Simulation summary

DFT-r2SCAN predicts that YScNiRu [F-43m] has a Fermi-level DOS projected onto Y 4d orbitals (per eV per Y atom) of 0.26, a Fermi-level DOS projected onto Sc 3d orbitals (per eV per Sc atom) of 0.23, a Fermi-level DOS projected onto Ni 3d orbitals (per eV per Ni atom) of 0.34 and a Fermi-level DOS projected onto Ru 4d orbitals (per eV per Ru atom) of 0.25.

DFT-r2SCAN predicts that monoclinic AgCuF3 [#12] has a splitting between the top valence band and the next same-spin band of 0.01 eV.

DFT-r2SCAN predicts that Ta3WMn2 [P4/mmm] has a CIELAB lightness L* of 80, a CIELAB red-green coordinate a* of 0.00, a b* value of 0.00 and a metric chroma C*ab of 1.

DFT-r2SCAN gives orthorhombic Pd6PtAg5 [#71] a Re εr at 633 nm wavelength of -9.0 and an imaginary part of the relative permittivity at 633 nm of 16.

r2SCAN shifted to the HSE06 gap + spin-orbit coupling predicts that orthorhombic Cs2Li4BiAs [#25] has a refractive index at 589 nm for light polarized along a of 3.01, a b-axis refractive index at 589 nm of 3.06 and a nc(589 nm) of 3.02.

DFT-r2SCAN predicts that cubic CoGaGe [#216] has an atomic volume of 14.5 Å3/atom.

r2SCAN+rVV10 shifted to the HSE06 gap predicts that tetragonal Na2LiPSe4 [#82] has a long-wavelength refractive index of 2.23, an electronic contribution to the dielectric constant of 4.96, a n(589 nm) of 2.35, a birefringence Δn at long wavelengths of 0.071, a birefringence Δn at 589 nm of 0.089 and a photon energy at which the direct absorption coefficient reaches 1 μm⁻¹ of 2.87 eV.

DFT-r2SCAN gives cubic Ta2NbRh [#225] a Fermi-level DOS projected onto Ta 5d orbitals (per eV per Ta atom) of 0.42, a Fermi-level DOS projected onto Nb 4d orbitals (per eV per Nb atom) of 0.29 and a Fermi-level DOS projected onto Rh 4d orbitals (per eV per Rh atom) of 0.54.

DFT-r2SCAN gives cubic VMnIrZn [#216] a reflection dip wavelength λ_dip of 620 nm and a R_min at the reflectivity dip of 46 %.

DFT-r2SCAN gives Sr4HfZr3O12 [P-1] a B0 of 162 GPa.

DFT-r2SCAN predicts that hexagonal Cs2CeGe3O9 [#176] has an energy offset between the first and second valence bands of 0.00 eV.

r2SCAN+rVV10 predicts that monoclinic Au2P2Se6 [#12] has a G of 11.3 GPa, a Young's modulus of elasticity of 29.5 GPa, a Poisson's ratio σ of 0.30, a calculated density of 6.25 g/cm3, an incompressibility K of 20.7 GPa and an AU of 4.8.